Calculated properties

Formula & Symmetry & System & Method & Remark & Result \\
\hline
hafnium zirconate & Pc, #7 & complex of Hf-site Sc and Hf-site Si, polar orthorhombic phase, Hf and Zr in alternate (001) planes, charge 0, spin 1/2, about C1 symmetry, nucleus: Si with 6 O at 1.76 to 1.88 Å, part of the defect, 1.76 Å from the atom with the most spin & DD-PBE0 on HSE06 geometries & a lower, rearranged state exists & spin density integrated over the atom's Voronoi cell -0.013 electrons \\
wurtzite aluminium nitride & P6$_3$mc, #186 & complex of N-site C and Al-site Ti, charge -1, spin 1/2, about Cs symmetry, nucleus: Al with 4 N at 1.85 to 1.90 Å, 3.14 Å from the atom with the most spin, mean of 2 alike & DD-PBE0 on HSE06 geometries & - & spin density integrated over the atom's Voronoi cell 0.005 electrons \\
α-aluminum(III) oxide & R-3c, #167 & complex of O-site C and Al-site Y, charge +1, spin 1/2, about C1 symmetry, nucleus: Y with 6 O at 2.06 to 3.06 Å and 1 C at 2.49 Å, part of the defect, 2.49 Å from the atom with the most spin & HSE06 hybrid DFT & a lower, rearranged state exists & spin density integrated over the atom's Voronoi cell 0.042 electrons; l = 0 projected spin population in the atom's PAW sphere 0.004 electrons; local p-channel spin population (PAW-sphere projection) 0.025 electrons; d-projected spin magnetization within the atom's PAW sphere 0.040 electrons; f-projected spin magnetization within the atom's PAW sphere 0.007 electrons \\
monoclinic HfO2 & P21/c & Sn on Hf's site next to W on Hf's site, charge 0, spin 1, about C1 symmetry, nucleus: Hf with 7 O at 2.05 to 2.25 Å, 3.42 Å from the atom with the most spin & DD-PBE0 on HSE06 geometries & - & spin density integrated over the atom's Voronoi cell 0.005 electrons \\